{"compound": "YRhGeH", "space_group": "No. 129", "system": "element: H", "method": "r2SCAN", "average H binding energy [eV atom⁻¹]": 0.73, "(V_filled − V_empty)/V_empty for H insertion [%]": 2.8, "energy of the fully H-extracted structure relative to competing phases [meV per atom]": 68}